| Crystal | Symmetry | Case | Method | Isotropic part of the surface stress tensor (positive for tension) [N/m] |
|---|---|---|---|---|
| Ti5Si3B | P63/mcm | (10-10) surface, ending in Si over Ti | r2SCAN | 2.6 |
| tetragonal BaTiO3 | P4mm | (100) surface, ending in half a plane of TiO2 over BaO | r2SCAN | 2.4 |